First-principles data

1. C₁₁H₁₀AgF₃N₆O₃S (space group No. 2): r2SCAN+rVV10 ⟨V_Bader⟩(Ag) 19.3 Å³, ⟨V_Bader⟩(C) 10.1 Å³, ⟨V_Bader⟩(O) 17.5 Å³, ⟨V_Bader⟩(N) 10.7 Å³, ⟨V_Bader⟩(H) 5.6 Å³, ⟨V_Bader⟩(S) 4.8 Å³
2. CO₃Rb (space group No. 15): r2SCAN meta-GGA ⟨V_Bader⟩(Rb) 25.8 Å³, ⟨V_Bader⟩(C) 3.5 Å³, ⟨V_Bader⟩(O) 16.0 Å³
3. Hf₁₀Sb₅V (space group No. 97): r2SCAN meta-GGA ⟨V_Bader⟩(Hf) 17.7 Å³, ⟨V_Bader⟩(V) 17.7 Å³, ⟨V_Bader⟩(Sb) 28.7 Å³
4. lead selenate (PbSeO₄) (space group No. 14): r2SCAN meta-GGA ⟨V_Bader⟩(Pb) 20.7 Å³, ⟨V_Bader⟩(Se) 8.3 Å³, ⟨V_Bader⟩(O) 15.4 Å³
5. CdS (space group Pm-3n): r2SCAN+rVV10 ⟨V_Bader⟩(Cd) 21.9 Å³, ⟨V_Bader⟩(S) 32.2 Å³
6. Ca₂GaPd₃Si₄ (space group No. 115): r2SCAN meta-GGA ⟨V_Bader⟩(Ca) 13.2 Å³, ⟨V_Bader⟩(Pd) 21.7 Å³, ⟨V_Bader⟩(Ga) 16.2 Å³, ⟨V_Bader⟩(Si) 16.9 Å³
7. Hf2MnFe5B2 (space group P4/mbm): r2SCAN meta-GGA ⟨V_Bader⟩(Hf) 12.3 Å³, ⟨V_Bader⟩(Mn) 12.4 Å³, ⟨V_Bader⟩(Fe) 12.3 Å³, ⟨V_Bader⟩(B) 9.4 Å³
8. Ba₂MgPt₂ (space group No. 72): r2SCAN meta-GGA ⟨V_Bader⟩(Ba) 29.1 Å³, ⟨V_Bader⟩(Mg) 7.7 Å³, ⟨V_Bader⟩(Pt) 42.0 Å³
9. AgAlCu (space group No. 12): r2SCAN meta-GGA ⟨V_Bader⟩(Cu) 15.5 Å³, ⟨V_Bader⟩(Ag) 18.0 Å³, ⟨V_Bader⟩(Al) 9.9 Å³
10. Ag₃CaZn₈ (space group No. 156): r2SCAN meta-GGA ⟨V_Bader⟩(Ca) 12.8 Å³, ⟨V_Bader⟩(Ag) 19.7 Å³, ⟨V_Bader⟩(Zn) 15.1 Å³
11. AcCsI₆In₂ (space group No. 146): r2SCAN+rVV10 ⟨V_Bader⟩(Cs) 41.2 Å³, ⟨V_Bader⟩(In) 32.8 Å³, ⟨V_Bader⟩(Ac) 27.7 Å³, ⟨V_Bader⟩(I) 56.2 Å³
12. RhTa₂Ti₂ (space group No. 139): r2SCAN meta-GGA ⟨V_Bader⟩(Ti) 10.7 Å³, ⟨V_Bader⟩(Ta) 19.5 Å³, ⟨V_Bader⟩(Rh) 21.5 Å³